{"formula": "C3H9In", "sg": "P42/n, no. 86", "case": "at 3 GPa", "xc": "HSE06+D3(BJ)", "calculated band gap [eV]": 5.22}
{"formula": "ordered AlAs0.8Sb0.2", "sg": "Imm2, no. 44", "xc": "TASK", "calculated band gap [eV]": 1.80}
{"formula": "Cu2CdSnS3Se", "sg": "Cc", "xc": "HSE06", "calculated band gap [eV]": 0.00}
{"formula": "SbBSe", "sg": "R-3m, no. 166", "xc": "LDA", "calculated band gap [eV]": 0.00}
{"formula": "Sc2Cu2GeSiSb2", "sg": "P-4m2, no. 115", "xc": "HSE06", "calculated band gap [eV]": 0.00}
{"formula": "CsKI2O6", "sg": "Pm, no. 6", "xc": "HSE06", "calculated band gap [eV]": 4.21}
{"formula": "CuZnGa2", "sg": "Cmcm", "case": "-3% biaxial strain in the (010) plane, other dimensions held", "xc": "HSE12+SOC", "calculated band gap [eV]": 0.00}
{"formula": "Ca2PbCl6", "sg": "P-31m, no. 162", "case": "P-31m ordering, 67% unlike pairs", "xc": "DD-r2SCANH", "calculated band gap [eV]": 6.45}